Computed values

r2SCAN-D4/SMD//B3LYP-D4 with no outer waters gives the ligand exchange [Pb(H2O)6]²⁺ + HPO4²⁻ ⇄ [Pb(HPO4)(H2O)3]⁰ + 3 H2O in aqueous medium (ligand, in any protonation state: phosphate) (remark: the same calculation in ωB97M-V/SMD missed its lab check; the method's mean absolute error on like measurements is 8.8 log units) a base-10 logarithm of the binding constant K at 25 °C of 16.4.

PBE0-D3(BJ)/SMD//B3LYP-D4 with no outer waters gives the aqueous equilibrium [Fe(H2O)6]³⁺ + C2H7NO ⇌ [Fe(C2H7NO)(H2O)5]³⁺ + H2O (ligand, in any protonation state: ethanolamine) (remark: the same calculation in ωB97M-V/SMD missed its lab check; the method's mean absolute error on like measurements is 8.8 log units) a base-10 logarithm of the binding constant K at 25 °C of 14.6.

r2SCAN-D4/SMD//B3LYP-D4 with 12 explicit outer waters predicts that the aqueous equilibrium [Ce(H2O)9]⁴⁺ + F⁻ ⇌ [CeF(H2O)7]³⁺ + 2 H2O (remark: the same calculation in ωB97M-V/SMD missed its lab check; the method's mean absolute error on like measurements is 1.9 log units) has a base-10 logarithm of the binding constant K at 25 °C of 6.9.

PBE0-D3(BJ)/SMD//B3LYP-D4 with no outer waters gives the reaction [Au(H2O)4]³⁺ + C3H2O4²⁻ ⇌ [Au(C3H3O4)(OH)(H2O)2]⁺ + H2O in aqueous solution (ligand, in any protonation state: malonate) (remark: the same calculation in ωB97M-V/SMD missed its lab check; the method's mean absolute error on like measurements is 8.8 log units) a base-10 logarithm of the binding constant K at 25 °C of 44.6.

ωB97M-V/SMD//B3LYP-D4 with no outer waters gives C2H3N3 binding to [Cr(H2O)6]³⁺ in water (giving [Cr(C2H3N3)(H2O)5]³⁺ + H2O) (ligand, in any protonation state: 1,2,4-triazole) (remark: this method missed its lab check; the method's mean absolute error on like measurements is 8.1 log units) a base-10 logarithm of the binding constant K at 25 °C of 3.1 and a ΔG°_rxn(25 °C) of -17.9 kJ mol⁻¹.

ωB97M-V/SMD//B3LYP-D4 with 12 explicit outer waters gives the solution equilibrium [Ru(H2O)6]^3+ + C2H7NO <=> [Ru(C2H7NO)(H2O)4]^3+ + 2 H2O with water as the solvent (ligand, in any protonation state: ethanolamine) (remark: this method missed its lab check; the method's mean absolute error on like measurements is 1.8 log units) a base-10 logarithm of the binding constant K at 25 °C of 12.0 and a ΔG°_rxn(25 °C) of -68.6 kJ mol⁻¹.

LC-ωPBE-D3(BJ)/SMD//B3LYP-D4 with no outer waters gives the aqueous equilibrium [Y(HO2)2(H2O)5]⁺ + HO2⁻ ⇌ [Y(HO2)3(H2O)3] + 2 H2O (ligand, in any protonation state: peroxide) (remark: the same calculation in ωB97M-V/SMD missed its lab check; the method's mean absolute error on like measurements is 8.8 log units) a base-10 logarithm of the binding constant K at 25 °C of 12.7.

ωB97M-V/SMD//B3LYP-D4 with no outer waters gives the aqueous equilibrium [Ag(NH2OH)(H2O)3]⁺ + NH2OH ⇌ [Ag(NH2OH)2(H2O)]⁺ + 2 H2O (ligand, in any protonation state: hydroxylamine) (remark: this method missed its lab check; the method's mean absolute error on like measurements is 8.1 log units) a base-10 logarithm of the binding constant K at 25 °C of 3.3 and a ΔG°_rxn(25 °C) of -18.7 kJ mol⁻¹.

r2SCAN-D4/SMD//B3LYP-D4 with no outer waters predicts that the aqueous equilibrium [In(H2O)6]³⁺ + C2H4O7P2⁴⁻ ⇌ [In(C2H5O7P2)(OH)(H2O)3]⁻ + 2 H2O (ligand, in any protonation state: 1-hydroxyethane-1,1-diphosphonate) (remark: the same calculation in ωB97M-V/SMD missed its lab check; the method's mean absolute error on like measurements is 8.8 log units) has a base-10 logarithm of the binding constant K at 25 °C of 49.2.

r2SCAN-D4/SMD//B3LYP-D4 with no outer waters predicts that the aqueous equilibrium [Ga(H2O)6]³⁺ + C3H6NO3⁻ ⇌ [Ga(C3H6NO3)(H2O)4]²⁺ + 2 H2O (ligand, in any protonation state: L-serinate) (remark: the same calculation in ωB97M-V/SMD missed its lab check; the method's mean absolute error on like measurements is 8.8 log units) has a base-10 logarithm of the binding constant K at 25 °C of 22.3.

PBE0-D3(BJ)/SMD//B3LYP-D4 with no outer waters predicts that the formation of [Ga(C6H5N3)(OH)(H2O)4]²⁺ from [Ga(H2O)6]³⁺ and C6H4N3⁻ in aqueous solution with release of H2O (ligand, in any protonation state: benzotriazole) (remark: the same calculation in ωB97M-V/SMD missed its lab check; the method's mean absolute error on like measurements is 8.8 log units) has a base-10 logarithm of the binding constant K at 25 °C of 16.8.

PBE0-D3(BJ)/SMD//B3LYP-D4 with no outer waters gives the aqueous-phase conversion of [Fe(H2O)6]³⁺ to [Fe(C4H4O5)(H2O)4]⁺ by uptake of C4H4O5²⁻ and loss of 2 H2O (ligand, in any protonation state: L-malate) (remark: the same calculation in ωB97M-V/SMD missed its lab check; the method's mean absolute error on like measurements is 8.8 log units) a base-10 logarithm of the binding constant K at 25 °C of 29.1.

ωB97M-V/SMD//B3LYP-D4 with 12 explicit outer waters plus a DLPNO-CCSD(T) correction found without them predicts that NH3 binding to [Co(NH3)2(H2O)4]³⁺ in water (giving [Co(NH3)3(H2O)3]³⁺ + H2O) (remark: the same calculation in ωB97M-V/SMD missed its lab check; the method's mean absolute error on like measurements is 2.3 log units; a species may have a lower form) has a base-10 logarithm of the binding constant K at 25 °C of 7.5.

ωB97M-V/SMD//B3LYP-D4 with no outer waters gives the aqueous complexation reaction Sc(HO2)2(H2O)4⁺ + HO2⁻ = Sc(HO2)3(H2O)3⁰ + H2O (ligand, in any protonation state: peroxide) (remark: this method missed its lab check; the method's mean absolute error on like measurements is 8.1 log units) a base-10 logarithm of the binding constant K at 25 °C of 10.5 and a ΔG°_rxn(25 °C) of -59.8 kJ mol⁻¹.

r2SCAN-D4/SMD//B3LYP-D4 with 12 explicit outer waters gives the aqueous equilibrium [Fe(H2O)6]³⁺ + C5HF6O2⁻ ⇌ [Fe(C5HF6O2)(H2O)4]²⁺ + 2 H2O (ligand, in any protonation state: hexafluoroacetylacetonate) (remark: the same calculation in ωB97M-V/SMD missed its lab check; the method's mean absolute error on like measurements is 1.9 log units) a base-10 logarithm of the binding constant K at 25 °C of 5.9.

LC-ωPBE-D3(BJ)/SMD//B3LYP-D4 with no outer waters predicts that F⁻ binding to [Cr(H2O)6]³⁺ in water to give [CrF(H2O)5]²⁺ and H2O (remark: the same calculation in ωB97M-V/SMD missed its lab check; the method's mean absolute error on like measurements is 8.8 log units) has a base-10 logarithm of the binding constant K at 25 °C of 23.7.